First-principles data

At the DFT-PBEsol level, KMnSbI6 [P312] shows an a-axis length of 7.560 angstrom and a c of 7.556 angstrom.